Calculated properties

compound, symmetry, case, theory, result
rhombohedral indium monoselenide, -, [1-100]–[11-20] shear strain: +2.25%, DFT-LDA, elastic strain energy 1.045 meV atom⁻¹; tangential stress 0.529 GPa
Rb2AuCuSe2, C2/m, +1% uniaxial strain along [001], r²SCAN+D3(BJ)-ATM+SOC, elastic strain energy 0.440 meV atom⁻¹; uniaxial normal stress (compression negative) 0.414 GPa
Li2H4O2BrI, No. 25, "uniaxial ε_[001] = +1%, ε⊥ = 0", SevenNet-0+D3(BJ) (machine-learned potential), elastic strain energy 0.196 meV atom⁻¹; uniaxial normal stress (compression negative) 0.455 GPa
hexagonal gadolinium oxide, No. 164, (10-10) in-plane biaxial strain of -2.4%, PET-OMat-S (machine-learned potential), elastic strain energy 5.881 meV atom⁻¹; avg. in-plane stress (+ = tension) -2.834 GPa
delafossite copper indium oxide, No. 166, uniaxial strain ∥ [11-20]: +0.75%, MACE-MPA-0 (machine-learned potential), elastic strain energy 0.267 meV atom⁻¹; uniaxial normal stress (compression negative) 0.795 GPa
RbMg4P2As, No. 123, uniaxial strain ∥ [100]: +3.6%, DFT-LDA, elastic strain energy 8.072 meV atom⁻¹; uniaxial normal stress (compression negative) 3.037 GPa
TaW5, No. 65, "uniaxial ε_[001] = -3.6%, ε⊥ = 0", EAM (force field), elastic strain energy 33.55 meV atom⁻¹; uniaxial normal stress (compression negative) -19.10 GPa
CsCu2BiCl6, No. 148, uniaxial strain ∥ [0001]: -3%, SevenNet-0 (machine-learned potential), elastic strain energy 0.446 meV atom⁻¹; uniaxial normal stress (compression negative) -0.120 GPa
BeZn4S4Te, No. 160, uniaxial strain ∥ [11-20]: -1.2%, r²SCAN, elastic strain energy 0.846 meV atom⁻¹; uniaxial normal stress (compression negative) -1.128 GPa
rock-salt silver chloride, No. 225, uniaxial strain ∥ [111]: +1.6%, GFN1-xTB (tight binding), elastic strain energy 0.126 meV atom⁻¹; uniaxial normal stress (compression negative) 0.124 GPa
wurtzite MgSe, P63mc, -1.2% biaxial strain in the (10-10) plane, GGA-PBEsol, elastic strain energy 1.487 meV atom⁻¹; avg. in-plane stress (+ = tension) -0.737 GPa
RbCdCl3, P63/mmc, +0.75% biaxial strain in the (10-10) plane, GGA-PBEsol, elastic strain energy 0.323 meV atom⁻¹; avg. in-plane stress (+ = tension) 0.240 GPa
Se2S, No. 5, (010) in-plane biaxial strain of +2.4%, MACE-MPA-0+D3(BJ) (machine-learned potential), elastic strain energy 3.264 meV atom⁻¹; avg. in-plane stress (+ = tension) 0.754 GPa
Cs2PoI6, No. 87, (001) in-plane biaxial strain of +4.5%, PET-MAD-S 1.6 (machine-learned potential), elastic strain energy 8.217 meV atom⁻¹; avg. in-plane stress (+ = tension) 0.501 GPa
Rb2Sc2F4Br3Cl, I4mm, -3% biaxial strain in the (001) plane, DFT-LDA, elastic strain energy 21.04 meV atom⁻¹; avg. in-plane stress (+ = tension) -5.141 GPa
Ti2RhPtGa2, No. 187, (0001) in-plane biaxial strain of +0.8%, SevenNet-l3i5 (machine-learned potential), elastic strain energy 1.675 meV atom⁻¹; avg. in-plane stress (+ = tension) 2.168 GPa